Calculated properties

WTiSi2C4 [P3m1], P3m1 order with 30% unlike pairs; MS-B86bl (remark: doubtful: it includes the strain energy of another functional's geometry); energy relative to the P3m1 ordering with 20% unlike pairs 38.33 meV atom⁻¹